First-principles data

According to hybrid DFT (HSE06), Ba2BiTaO6 [C2/m] (+3% biaxial strain in the (010) plane) has a maximum distance from Ba to its first-shell neighbors of 2.949 Å and a lattice strain perpendicular to the (010) planes of -2.406 %.

At the hybrid DFT (HSE06) level, BaMgF4 [Cmcm] shows a maximum distance from Ba to its first-shell neighbors of 3.015 Å.